Computed values

## SrCuO2 (Cmcm)
SevenNet-0 (machine-learned potential) results
V/N: 13.8 Å³/atom

## Ag3SiF7 (Cm)
hybrid DFT (HSE06) results
computed VBM–CBM gap: 2.84 eV